Computed values

- orthorhombic aluminium telluride in No. 36: derived from a search for surface states (r2SCAN) fraction of the bulk semilocal band gap retained at the surface 69 %
- monoclinic intermetallic BaPd<sub>2</sub>Bi<sub>2</sub> (11-2) in No. 11: r2SCAN+rVV10 surface energy σ 0.83 J m⁻²